First-principles data

Crystal	Case	Method	Remark	Distance from Co to its nearest atom [Å]
cobalt interstitial in amorphous Zn2SiO4	q = +3, ensemble mean over amorphous models, lowest-energy site in each	r²SCAN	this method missed its lab check; a learned potential made the glass	1.79